Q: What does r²SCAN give for YGaSi [No. 194]?
A: The interband imaginary permittivity ε″ at 3 eV is 13 and the interband imaginary permittivity ε″ at 5 eV is 9.6.

Task: estimate the r2SCAN+rVV10 result for BiScCl6 [C2].
Answer: hole DOS mass m_dh 6.9 m0, effective density of states at the valence band edge at 300 K 4.6e+20 per cm³ and energy spacing of the two uppermost valence bands 0.38 eV

Task: estimate the r2SCAN+rVV10 result for C14H8Cl4K2O5 [No. 15].
Answer: calculated volume deformation potential of the minimum direct band gap 0.19 eV and bulk modulus B 16.5 GPa

Task: estimate the r²SCAN result for Mg8RuZn2 [No. 12].
Answer: average Bader volume of Mg 8.0 Å^3, average Bader volume of Ru 62.1 Å^3 and average Bader volume of Zn 42.2 Å^3

Q: What does r²SCAN give for AgGa3Sn [No. 11]?
A: The formation energy is 0.09 eV per atom.

Task: estimate the HSE result for NaRhGeO4 [Imma].
Answer: calculated minimum direct energy gap 3.71 eV and calculated band-gap energy (incl. SOC) 3.44 eV

Task: estimate the r²SCAN result for BaLuCuSe2S [No. 63].
Answer: energy above the ground-state hull 0.0 meV atom⁻¹, cohesion energy 4.91 eV per atom and density 6.53 g/cm3

Task: estimate the r²SCAN result for BaAg4In6 [No. 187].
Answer: Ba 5d contribution to N(E_F) in states per eV per Ba atom 0.44, Ag 4d contribution to N(E_F) in states per eV per Ag atom 0.048, In 5s contribution to N(E_F) in states per eV per In atom 0.11 and In 5p contribution to N(E_F) in states per eV per In atom 0.35

Q: What does r²SCAN give for NaHF2 [Pnnm]?
A: The Pugh's ratio B/G is 2.42, the longitudinal elastic wave velocity (v_l) is 4.92 km s⁻¹, the transverse acoustic velocity is 2.54 km s⁻¹, the mean acoustic wave velocity is 2.84 km s⁻¹, the T_Debye is 382 K and the minimum lattice thermal conductivity is 1.1 W/m·K.

Q: What does r²SCAN give for K2Pd(CN)4 [No. 14]?
A: The electric field gradient (EFG) V_zz at potassium nuclei is 1.06 ×10²¹ V/m², the η_Q(K) is 0.64, the magnitude of C_Q(K) is 1.55 MHz and the highest NQR transition frequency for K is 0.826 MHz.

Q: What does r²SCAN give for SrCa4Ag2 [No. 11]?
A: The silver 4d occupation number per atom is 9.9 and the mean energy of the filled silver 4d states measured from the Fermi level is -5.02 eV.

Q: What does r2SCAN+rVV10 shifted to the HSE06 gap give for RbNaMg2P2 [P4mm]?
A: The static index of refraction (electronic only) is 2.48, the high-frequency dielectric constant is 6.13, the n at 589 nm is 2.85, the long-wavelength birefringence is 0.016, the birefringence value (Δn) at λ = 589 nm is 0.043 and the direct-transition absorption onset at α = 1 × 10⁴ cm⁻¹ is 2.05 eV.

Q: What does r²SCAN give for RhCuGe2 [No. 26]?
A: The 400–700 nm absorption cross section per volume of a sphere in water in the small-particle limit is 13 μm²/μm³ and the 700–1350 nm absorption cross section per volume of a sphere in water in the small-particle limit is 4.8 μm²/μm³.

Q: What does r²SCAN give for Ag4ClF3 [No. 59]?
A: The electron effective mass m* is 0.38 m0.

Q: What does r2SCAN+U give for Rb3LiPu2O9 [P-3m1]?
A: The average volume per atom is 15.4 Å³ per atom.

Q: What does r²SCAN give for BaPd [No. 62]?
A: The electric field gradient (EFG) V_zz at barium nuclei is -7.91 ×10²¹ V/m², the η_Q(Ba) is 0.45, the magnitude of C_Q(Ba) is 45.2 MHz, the highest NQR transition frequency for Ba is 23.3 MHz, the electric field gradient (EFG) V_zz at palladium nuclei is 7.19 ×10²¹ V/m² and the η_Q(Pd) is 0.47.